Simulation summary

Ca$_2$As$_2$O$_7$ (calcium pyroarsenate) (Imma)
functional: hybrid DFT (HSE06)
magnetic moment: 0.00 μB/atom

NaCu7Ti2Se8 (P-4m2)
functional: DFT (r2SCAN)
magnetic moment: 0.00 μB/atom

ScTaO4 (P21/c)
functional: DFT (r2SCAN)
magnetic moment: 0.00 μB/atom

Cu$_2$InAlSe$_3$S (P1)
functional: DFT (r2SCAN)
magnetic moment: 0.00 μB/atom

RhSn3 (Cmce)
functional: DFT (r2SCAN)
magnetic moment: 0.00 μB/atom

Ti$_2$SiTe$_2$ (R$\bar{3}$m)
functional: optB86b-vdW
magnetic moment: 0.00 μB/atom

Ba4Sn (P4/nbm)
functional: DFT (r2SCAN)
magnetic moment: 0.36 μB/atom

Nb$_2$SnB (P6$_3$/mmc)
functional: DFT-PBEsol
magnetic moment: 0.00 μB/atom

BaSrZr$_2$SeS$_5$ (P2$_1$/m)
functional: r2SCANh
magnetic moment: 0.00 μB/atom

Ca$_2$CuZn$_2$AsP$_2$ (P6$_3$mc)
functional: DFT (r2SCAN)
magnetic moment: 0.00 μB/atom

RaNiO3 (P63/mmc)
functional: DFT (r2SCAN)
magnetic moment: 0.00 μB/atom

Sc$_2$AlSi$_2$ (P4/mbm)
functional: DFT-PBEsol
magnetic moment: 0.00 μB/atom

WSbOF$_9$ (P4/n)
functional: r2SCAN+rVV10
magnetic moment: 0.00 μB/atom

PrNdW2N6 (R3)
functional: r2SCANh
remark: 4f moments left out
magnetic moment: 0.00 μB/atom

Cs2Li2SnO4 (P-1)
functional: hybrid DFT (HSE06)
magnetic moment: 0.00 μB/atom

Mg$_2$Cu$_2$SnGe (P$\bar{4}$m2)
functional: DFT (r2SCAN)
magnetic moment: 0.00 μB/atom

CuAuGaAlTe$_4$ (I$\bar{4}$)
functional: hybrid DFT (HSE06)
magnetic moment: 0.00 μB/atom

Ni$_2$BeSi$_2$ (P$\bar{3}$m1)
functional: DFT (r2SCAN)
magnetic moment: 0.00 μB/atom

InGe3SbTe5 (R3m)
functional: r2SCAN+rVV10
magnetic moment: 0.00 μB/atom

Tl$_2$PdAs$_4$Se$_8$ (P$\bar{1}$)
functional: r2SCAN+rVV10
magnetic moment: 0.00 μB/atom

Ca$_3$MgAlCO$_2$N (R3m)
functional: hybrid DFT (HSE06)
magnetic moment: 0.00 μB/atom

ScPb$_3$ (Pm$\bar{3}$m)
functional: DFT (r2SCAN)
magnetic moment: 0.00 μB/atom

LiCaMgSbTe (P3m1)
functional: DFT (r2SCAN)
magnetic moment: 0.00 μB/atom

Ra$_3$AlN$_3$ (P2$_1$/c)
functional: revTPSS
magnetic moment: 0.00 μB/atom